Calculated properties

diamond:Tl (Fd-3m host, 1.56% Tl occupancy of the C sites, 2.8×10²¹ dopants per cm³), periodic array of neutral dopants, at the undoped r2SCAN lattice, no spin-orbit coupling by LAK on r2SCAN geometries (remark: not checked against measurements; the valence band edge is ill-defined) → computed band center of the minority-spin Tl p states within the gap relative to E_VBM 1.18 eV, computed lowest energy of the minority-spin Tl p-like state in the forbidden gap, measured from the valence-band maximum 0.74 eV, computed top of the minority-spin Tl p impurity band in the band gap, measured from the valence band maximum 1.46 eV, filling of the minority-spin Tl p level in the gap 75 %, localisation on Tl of the minority-spin Tl p defect level in the gap 28 %
hexagonal Re in P6₃/mmc, freestanding (101̄0) thin film (t = 0.48 nm), 4 atomic layers, both faces Re-terminated and cut 0.80 Å above the next layer, 300 K, current along [0001] by r2SCAN meta-GGA (remark: not checked against measurements) → ballistic conductance per unit width 6.97 G₀/nm, ballistic conductance per unit cross-sectional area 1.13 ×10¹⁵ S/m², ballistic conductance per unit area relative to bulk 0.748, conductivity relative to bulk at the same constant relaxation time 0.649
water attack on the SiN_x model cluster SiF₃-NHSi(NH₂)₃ in the aqueous phase with rupture of the Si–N bond, 3 further explicit waters, in pure water, associative path by ωB97M-V/C-PCM//B3LYP-D4 (remark: this method missed its lab check) → Gibbs free energy of the reactant complex relative to the separated reactants at 25 °C 17.9 kJ mol⁻¹, free-energy difference at 25 °C (first intermediate, an adduct, minus separated reactants) 15.8 kJ mol⁻¹, relative free energy at 25 °C of the adduct formed as the second intermediate, with the sum of the isolated reactants set to zero -32.6 kJ mol⁻¹, ΔG‡ for H transfer via TS3 measured from the separated reactants at 25 °C 24.3 kJ mol⁻¹, Gibbs energy of the third reaction intermediate (adduct) minus the summed Gibbs energies of the individual reactants at 25 °C -12.7 kJ mol⁻¹, Gibbs free energy of TS4 (Si–N cleavage and H transfer) relative to the separated reactants at 25 °C 7.0 kJ mol⁻¹
reaction Mo((CH3)3CNH)((CH3)3CN)N* → Mo((CH3)3CN)2N* + H* on Mo/N-terminated β-Mo2N(001) by RPBE//rev-vdW-DF2 (remark: this method puts whole depositions too far uphill; the program warned about an electronic state) → surface reaction energy ΔE, each adsorbate in its own cell 0.28 eV
ZnEt2 adsorbed on bare RuO2(110), coverage 0.85 per nm², intact by rev-vdW-DF2 (remark: at best metastable, as a reacted form is lower in r2SCAN+rVV10) → minimum Zn-Ru distance between adsorbate Zn and surface Ru 2.68 angstrom
gas-phase dissociative ionization e⁻ + LaCp2(SiH3) → LaCp2 + SiH3⁺ + 2 e⁻ by ωB97M-V//ωB97X-D3(BJ) (remark: not checked against measurements) → thermochemical reaction threshold ΔE(0 K) 10.67 eV
bare Al(111), reaction F* + H* → HF (ligand's removal by adsorbed hydrogen; following HF → F* + H*), 1.10 nm² cell by r2SCAN+rVV10 (remark: not checked against measurements) → E_a 1.34 eV, reverse activation energy from the adsorbed products 0.23 eV
amorphous In-Ga oxide (In:Ga = 1:5), O atom (bonded to 3 Ga at 1.87 to 2.15 Å), defect-free, quenched sample 7 by r2SCAN meta-GGA (remark: such values missed their lab check; a learned potential made the glass) → oxygen-17 quadrupolar coupling C_Q 3.10 MHz, asymmetry parameter of the nuclear quadrupole interaction 0.72
the aqueous cleavage of the Si-N bond of Si(CH2SiH3)(OH)2-NHSiH3 (a cluster model of SiCN) by OH⁻ with N(CH3)4⁺, 3 further explicit waters, etchant at 1 mol/L, its parts already together, associative path by ωB97M-V/SMD//B3LYP-D4 (remark: this method missed its lab check) → Gibbs free energy of the reactant complex relative to the separated reactants at 25 °C -14.9 kJ mol⁻¹, ΔG of TS1 for Si-O bond formation at 25 °C with respect to the separate reactants 43.9 kJ mol⁻¹, free-energy difference at 25 °C (first intermediate, an adduct, minus separated reactants) 17.9 kJ mol⁻¹, free energy of the hydrogen-transfer transition state TS2 with respect to the isolated reactants at 25 °C 52.4 kJ mol⁻¹, relative free energy at 25 °C of the adduct formed as the second intermediate, with the sum of the isolated reactants set to zero 45.5 kJ mol⁻¹, Gibbs free energy change from the isolated reactants to transition state 3 (silicon–nitrogen bond scission) at 25 °C 47.5 kJ mol⁻¹
As dangling bond (backed by two Ga and one In) with Se in place of the As near the interface of Al2O3 on In0.5Ga0.5As(110), 0.6 Å into the In0.5Ga0.5As from interface 1, the upper (110) face of In0.5Ga0.5As against Al2O3 by TASK (remark: one site in one model; one charge is only metastable; the same calculation in HSE06 missed its lab check) → defect transition level (+1/0) above E_V of In₀.₅Ga₀.₅As -0.26 eV
LiF (100), ligand transfer F* + SiCl2(CH3)2 → Cl* + SiFCl(CH3)2, which hands Cl to a top Li atom (originally bonded to 5 F), 1.18 nm² cell by RPBE//r2SCAN+rVV10 (remark: r2SCAN+rVV10 missed its lab check on barriers; a lower path may exist; the product has a lower form) → effective barrier including desorption, defined as the largest rise from any state to a later state 1.38 eV
β-Ga2O3 in C2/m, Li on Ga's site next to interstitial H, on the Ga site with 4 O neighbours at a mean 1.84 Å, net spin 1 μB at charge 0 and 0 μB at charge -1 by HISS (remark: the host also self-traps holes; such values missed their lab check) → vertical transition energy for radiative hole capture, initial charge state -1 0.58 eV, vertical optical ionization energy, hole to the valence band, initial charge state 0 3.46 eV
HF-induced Si–C bond scission in Si(OH)F₂–CH₃ (low-k OSG cluster model) in water, 3 further explicit waters, etchant at 1 mol/L, associative path by PBE0-D3(BJ)/SMD//B3LYP-D4 (remark: this method missed its lab check) → G(product complex) − G(separated reactants) at 25 °C -59.1 kJ mol⁻¹
Mo2C in Pbcn, Cl trapped at a vacancy of Mo, Cl next to 3 Mo and 4 C, host C displaced off the lattice sites, including the vacancy's formation, Cl taken from HCl with release of H2, removed Mo referred to the pure element by r2SCAN meta-GGA (remark: not checked against measurements) → dissolution energy neglecting zero-point vibrations 4.35 eV, ZPE-corrected solution energy 4.36 eV
Pt(111), with a quarter layer of O in fcc hollows (2×2), C atom (in C8H10O2Ru; bonded to O and Ru, and to Pt of the surface; one of 2 alike) of the adsorbed product of the step Ru(dmbd)(CO)3 → Ru(dmbd)(CO)2* + CO* (dmbd = 2,3-dimethylbutadiene), coverage 0.94 per nm² by r2SCAN+rVV10 (remark: the program warned about the relaxation's electronic state; the product may have lower forms) → r(C-O) 1.17 angstrom, r(C-Ru) 2.02 angstrom, adsorbate–surface C–Pt bond length 2.03 angstrom, height relative to the topmost heavy atom of the surface before adsorption 1.0 angstrom
m-HfO₂(010) between two W(110) contacts (5.6 extra O/nm²), O atom (bonded to 1 W at 1.99 Å and 2 Hf at 2.09 to 2.14 Å; 2.2 Å from the defect's centre; 2.1 Å into the monoclinic HfO2(010) from the electrode's outer plane) at an O vacancy (1.8 Å into the monoclinic HfO2(010) from the electrode's outer plane) in a stack by PBEsol ΔSCF on r2SCAN geometries (remark: atoms' shifts narrowly missed their lab check; one small model of the interface; the shift's zero is unsure by a few tenths of an eV) → O 1s binding energy minus its mean over atoms 3 to 5.5 Å from the metal in monoclinic HfO₂(010) without the defect -0.58 eV, O 1s core-level shift in the initial-state approximation, referenced to the average over sites 3–5.5 Å from the metal in defect-free m-HfO₂(010) 0.03 eV, final-state term of ΔE_B(O 1s) relative to the mean E_B at 3–5.5 Å from the metal in defect-free monoclinic HfO₂(010) -0.61 eV
loss of one Cl atom from adsorbed MoOCl₄ to the Mo(321) surface, leaving MoOCl₃* and Cl*, at a silicon precoverage of 5.4 atoms per nm², 1.11 nm² cell by optB88-vdW//rev-vdW-DF2 (remark: the same calculation in rev-vdW-DF2 missed its lab check on clean surfaces' barriers; it may split as it lands; further bonds break past the saddle) → forward barrier E_a,fwd, referenced to the adsorbed reactant 0.17 eV
amorphous In-Zn-O with In:Zn = 2:1, In atom (bonded to 6 O; 3.76 Å from the defect) at interstitial H (charge +1; as a hydroxyl; nearest metals Zn at 2.4 Å, Zn at 2.5 Å, In at 2.6 Å, Zn at 2.6 Å and Zn at 3.0 Å) by HSE06 on r2SCAN geometries (remark: such values missed their lab check, which had only other elements; a learned potential made the glass) → ¹¹⁵In nuclear quadrupole coupling constant (C_Q) 57 MHz
Mn monomer on Hf(0001) by DFT (PBEsol) (remark: the same calculation in r2SCAN+rVV10 missed its lab check on metal adatoms; the adatom is metastable, as it's lower once it enters or rearranges the surface) → adsorption energy referenced to the isolated gas-phase atom (negative if bound) -3.424 eV
the aqueous cleavage of the Ta-O bond of TaO(OH)2-OTaO(OH)2 (a cluster model of Ta2O5) by H3PO4, 2 further explicit waters, etchant at 1 mol/L, a path on which the metal first binds the new group by ωB97M-V/SMD//B3LYP-D4 (remark: this method missed its lab check; includes the metal's uptake of water; the metal may hold too few waters; forms with a further bridge, which can be much lower, were left out) → electronic energy change from the isolated reactants to the product complex -130.6 kJ mol⁻¹
HfO2 in Pca21, Mg on Hf's site, charge -1, spin 1/2, about C1 symmetry, nucleus: Mg with 6 O at 2.10 to 2.22 Å, part of the defect, 2.11 Å from the atom with the most spin by HSE06 hybrid DFT (remark: this charge is never the stable one; the electron may be partly the host's own; the isotropic part lacks core polarization) → isotropic HFCC of magnesium-25 2.64 MHz, ²⁵Mg axial hyperfine parameter b (A∥ = a + 2b) -0.25 MHz
free-standing α-Al₂O₃(0001) slab (corundum, R3̄c) with 7 cation layers, indexed on a 4.8 × 4.8 × 13.0 Å cell, 2×2 cell, bare, doped with 1 Sc for Al per 78 Å² cell, dopants in the outermost cation layer by r2SCAN+rVV10 (remark: not checked against measurements) → mean change on doping in the bond vectors of cation layer 1, counted from the face near the dopants 0.10 angstrom, mean change on doping in the bond vectors of cation layer 2, counted from the face near the dopants 0.02 angstrom, mean change on doping in the bond vectors of cation layer 3, counted from the face near the dopants 0.01 angstrom, mean change on doping in the bond vectors of cation layer 4, counted from the face near the dopants 0.01 angstrom, mean change on doping in the bond vectors of cation layer 5, counted from the face near the dopants 0.00 angstrom, mean change on doping in the bond vectors of cation layer 6, counted from the face near the dopants 0.00 angstrom
CH₃CHI(ads) on Ru(0001) (1.9 CH3C5H4/nm² preadsorbed), 1.59 nm² cell by rev-vdW-DF2 (remark: this method missed its lab check on clean surfaces; an adsorbed state may be short-lived; the clean surface's cell may differ in width) → ΔΔE_ads vs. clean surface (positive = weaker binding) 0.15 eV
a-In–Ga–Zn–O with cation ratio In:Ga:Zn = 2:1:3, O atom (bonded to 1 In and 3 Zn; 3.27 Å from the defect) at an O vacancy holding one H (charge -1; as H on metal; the missing O was bonded to 1 In and 3 Zn; nearest metals In at 1.6 Å, Zn at 2.0 Å, Zn at 2.0 Å, Zn at 2.2 Å and Zn at 3.1 Å) by HSE06 on r2SCAN geometries (remark: such values missed their lab check; a learned potential made the glass; it may ionize in a larger cell; metals trap two of the electrons, and in HSE06 such forms are almost never as stable as charge +1) → oxygen-17 quadrupolar coupling C_Q 3.12 MHz